crystal; space group; system; functional; result; measured
AlF3; Pm-3m; -; HSEsol; theoretical bandgap energy 9.72 eV; AlF3 (R-3c): band gap = 11.0 eV (approximate value)
NiAl2; I4/mmm; [001], [100] shear strain component = +2.25%; GGA-PBEsol; "electronic DOS in a window of about ±0.2 eV centered on the Fermi energy 0.263 states/eV per atom; average Fermi velocity 7.917 10⁵ m/s; strain energy Es 2.343 meV/atom; shear component of the stress tensor 2.567 GPa"; -
Mg6S5Te; P3m1; -; MACE-MPA-0 (machine-learned potential); volume 24.9 A^3/atom; -
TiW; Cmmm; -0.8% biaxial strain in the (010) plane; WC; "electronic DOS in a window of about ±0.2 eV centered on the Fermi energy 1.371 states/eV per atom; average Fermi velocity 4.063 10⁵ m/s"; -